r²SCAN gives Ba2DyBiO6 [Fm-3m] (at 6 GPa) (remark: doubtful: the average over energy may be far from the value at the Fermi level itself, and can even change the other way) a density of states within about 0.2 eV of the Fermi level of 0.316 states/eV per atom.

PBEsol+SOC gives Ag2CoSc3 [P4/mmm, tetragonal] a density of states within about 0.2 eV of the Fermi level of 0.829 states/eV per atom, a largest spin moment on one atom of 0.650 μB and a largest orbital moment on one atom, in size of 0.038 μB.